First-principles data

[DFT-PBEsol] TaCu5 in C2/m: electronic density of states near the Fermi level (within about 0.2 eV) = 0.390 states/eV per atom, relative energy vs. the P4/mmm polymorph = 37.41 meV atom⁻¹